Computed values

According to r2SCAN+rVV10, Rb₃Cd₂Br₇ (I4/mmm, #139) has an average Bader volume per Rb atom of 30.3 Å^3, an average Bader volume per Cd atom of 16.4 Å^3 and an average Bader volume per Br atom of 39.5 Å^3. According to r2SCAN, ScCuAu4Zn2 (R-3m) has an average Bader volume per Sc atom of 10.2 Å^3, an average Bader volume per Cu atom of 11.3 Å^3, an average Bader volume per Au atom of 21.0 Å^3 and an average Bader volume per Zn atom of 12.2 Å^3. At the r2SCAN level, SrCa₂Ag₆ (P6/mmm, #191) shows an average Bader volume per Sr atom of 19.4 Å^3, an average Bader volume per Ca atom of 15.3 Å^3 and an average Bader volume per Ag atom of 28.3 Å^3. According to r2SCAN, BiPtSe (P3m1, #156) has an average Bader volume per Bi atom of 25.3 Å^3, an average Bader volume per Pt atom of 21.7 Å^3 and an average Bader volume per Se atom of 23.7 Å^3. At the r2SCAN+rVV10 level, C₁₀H₁₀Cl₆N₂Pt (Ibam, #72) shows an average Bader volume per N atom of 13.6 Å^3, an average Bader volume per H atom of 4.5 Å^3, an average Bader volume per Pt atom of 14.2 Å^3, an average Bader volume per C atom of 10.4 Å^3 and an average Bader volume per Cl atom of 27.9 Å^3. According to r2SCAN, MnFeZn₂ (Cmmm, #65) has an average Bader volume per Mn atom of 12.3 Å^3, an average Bader volume per Fe atom of 13.0 Å^3 and an average Bader volume per Zn atom of 13.5 Å^3. According to r2SCAN, YFeNi (Imma, #74) has an average Bader volume per Y atom of 14.9 Å^3, an average Bader volume per Fe atom of 16.1 Å^3 and an average Bader volume per Ni atom of 17.2 Å^3. According to r2SCAN+rVV10, C14H14Cl2CuN2 (P-1) has an average Bader volume per N atom of 12.2 Å^3, an average Bader volume per H atom of 6.3 Å^3, an average Bader volume per Cu atom of 13.2 Å^3, an average Bader volume per C atom of 10.1 Å^3 and an average Bader volume per Cl atom of 32.8 Å^3. According to r2SCAN, CoNi₃Cu (R3m, #160) has an average Bader volume per Co atom of 10.4 Å^3, an average Bader volume per Ni atom of 10.8 Å^3 and an average Bader volume per Cu atom of 10.8 Å^3. According to r2SCAN, La₃Pd₅Al₆ (Pmmn, #59) has an average Bader volume per La atom of 21.5 Å^3, an average Bader volume per Pd atom of 27.4 Å^3 and an average Bader volume per Al atom of 12.2 Å^3. According to r2SCAN, MgRu₂Zn (P4mm, #99) has an average Bader volume per Mg atom of 5.5 Å^3, an average Bader volume per Ru atom of 18.1 Å^3 and an average Bader volume per Zn atom of 16.2 Å^3. According to r2SCAN, La₄Ir₂Pd (C2/m, #12) has an average Bader volume per La atom of 27.7 Å^3, an average Bader volume per Ir atom of 32.6 Å^3 and an average Bader volume per Pd atom of 30.3 Å^3. At the r2SCAN+rVV10 level, SrBiAuTe₃ (P2₁/m, #11) shows an average Bader volume per Sr atom of 20.4 Å^3, an average Bader volume per Bi atom of 25.5 Å^3, an average Bader volume per Au atom of 23.8 Å^3 and an average Bader volume per Te atom of 40.8 Å^3. According to r2SCAN, NaYSiS4 (P21) has an average Bader volume per Na atom of 10.3 Å^3, an average Bader volume per Y atom of 14.6 Å^3, an average Bader volume per Si atom of 5.3 Å^3 and an average Bader volume per S atom of 32.0 Å^3. At the r2SCAN level, DyCuSi (P6₃/mmc, #194) shows an average Bader volume per Dy atom of 16.4 Å^3, an average Bader volume per Cu atom of 16.6 Å^3 and an average Bader volume per Si atom of 22.2 Å^3. At the r2SCAN+rVV10 level, Na₆ZnBr₆Cl₂ (Fm3̄m, #225) shows an average Bader volume per Na atom of 9.3 Å^3, an average Bader volume per Zn atom of 11.8 Å^3, an average Bader volume per Br atom of 39.3 Å^3 and an average Bader volume per Cl atom of 36.2 Å^3. According to r2SCAN, Sr₃Au₂Ge₂ (C2/m, #12) has an average Bader volume per Sr atom of 20.6 Å^3, an average Bader volume per Au atom of 30.9 Å^3 and an average Bader volume per Ge atom of 35.7 Å^3. At the r2SCAN level, Mg₂Ag₆Al (P4₂/mnm, #136) shows an average Bader volume per Mg atom of 5.9 Å^3, an average Bader volume per Ag atom of 21.7 Å^3 and an average Bader volume per Al atom of 11.9 Å^3. According to r2SCAN, Sc₄CoIn (Immm, #71) has an average Bader volume per Sc atom of 14.6 Å^3, an average Bader volume per Co atom of 25.0 Å^3 and an average Bader volume per In atom of 44.4 Å^3. According to r2SCAN+rVV10, NpIBr3 (Pmma) has an average Bader volume per Np atom of 20.2 Å^3, an average Bader volume per I atom of 50.2 Å^3 and an average Bader volume per Br atom of 37.8 Å^3. According to r2SCAN, CaMgSi₂O₆ (calcium magnesium metasilicate) (C2/c, #15) has an average Bader volume per Ca atom of 11.4 Å^3, an average Bader volume per Mg atom of 5.2 Å^3, an average Bader volume per Si atom of 2.8 Å^3 and an average Bader volume per O atom of 17.0 Å^3. At the r2SCAN+U level, ZnCr₂PaO₈ (F222, #22) shows an average Bader volume per Zn atom of 9.3 Å^3, an average Bader volume per Cr atom of 8.0 Å^3, an average Bader volume per Pa atom of 14.6 Å^3 and an average Bader volume per O atom of 13.7 Å^3. According to r2SCAN, La₂MgIr₂Al (Ibam, #72) has an average Bader volume per La atom of 23.1 Å^3, an average Bader volume per Mg atom of 6.0 Å^3, an average Bader volume per Ir atom of 35.8 Å^3 and an average Bader volume per Al atom of 8.4 Å^3. According to r2SCAN+rVV10, Rb₃Y₂PuSe₆ (C2/m, #12) has an average Bader volume per Rb atom of 28.3 Å^3, an average Bader volume per Y atom of 15.5 Å^3, an average Bader volume per Pu atom of 21.8 Å^3 and an average Bader volume per Se atom of 38.5 Å^3. At the r2SCAN level, LaAgGa6 (P4/mmm) shows an average Bader volume per La atom of 23.6 Å^3, an average Bader volume per Ag atom of 19.6 Å^3 and an average Bader volume per Ga atom of 19.2 Å^3. According to r2SCAN, Gd₃Ni₆Al₂ (Im3̄m, #229) has an average Bader volume per Gd atom of 19.1 Å^3, an average Bader volume per Ni atom of 16.3 Å^3 and an average Bader volume per Al atom of 10.9 Å^3. At the r2SCAN level, CaTa₂Al₄ (I4/mmm, #139) shows an average Bader volume per Ca atom of 13.3 Å^3, an average Bader volume per Ta atom of 21.6 Å^3 and an average Bader volume per Al atom of 18.6 Å^3. At the r2SCAN level, TiNi₆Al₅ (Immm, #71) shows an average Bader volume per Ti atom of 9.0 Å^3, an average Bader volume per Ni atom of 17.4 Å^3 and an average Bader volume per Al atom of 6.2 Å^3. According to r2SCAN, filled skutterudite LaOs4P12 (Im-3) has an average Bader volume per La atom of 18.9 Å^3, an average Bader volume per Os atom of 16.5 Å^3 and an average Bader volume per P atom of 15.2 Å^3. At the r2SCAN level, SrCa₅ (Cm, #8) shows an average Bader volume per Sr atom of 34.5 Å^3 and an average Bader volume per Ca atom of 44.4 Å^3. At the r2SCAN level, Ti₂Ni₂RhPtAl₂ (P4̄m2, #115) shows an average Bader volume per Ti atom of 9.2 Å^3, an average Bader volume per Ni atom of 15.0 Å^3, an average Bader volume per Rh atom of 22.7 Å^3, an average Bader volume per Pt atom of 25.0 Å^3 and an average Bader volume per Al atom of 6.7 Å^3. According to r2SCAN, Rb (Im-3m) has an average Bader volume per Rb atom of 94.8 Å^3.